First-principles data

(100)-oriented TaCoNi2 surface (Amm2); RPBE; DFT-RPBE adsorption energy E_ads of H: -0.77 eV; DFT-RPBE adsorption energy E_ads of N: -0.75 eV; RPBE adsorption energy difference E_ads(H) − E_ads(N): -0.02 eV
Mo5Si (P42/mmc), no spin; r²SCAN; density ρ: 9.34 g/cm³; cohesive energy of the solid: 5.61 eV per atom; density of states at the Fermi level: 0.626 per eV per atom
Sr6PdTi5V12O48 (P-1); r²SCAN; net magnetic moment μ: 0.0 μB/atom
LaBO3 (R-3c); r²SCAN; largest {hkl} Wulff area fraction: 69 %; elongation ratio of the Wulff shape: 1